Computed values

Compound & Space group & Method & Result \\
\hline
CsRb$_2$Np$_3$O$_{12}$ & R-3m, No. 166 & r²SCAN & electron mass m* in the basal (ab) plane 40 m0 \\
Ag2HgGeTe3S & Cm & HSE06 & computed energy gap 0.75 eV \\
C14H30N4O10 & P-1 & r2SCAN+rVV10 shifted to the HSE06 gap & n (λ = 589 nm, E at 39° to b) 1.54; principal refractive index at 589 nm (axis inclined 51° to c) 1.68; principal refractive index at 589 nm (axis inclined 40° to c) 1.71 \\
MnScGaS$_4$ & Pnma, No. 62 & r²SCAN & magnetic moment per atom 0.00 Bohr magnetons per atom \\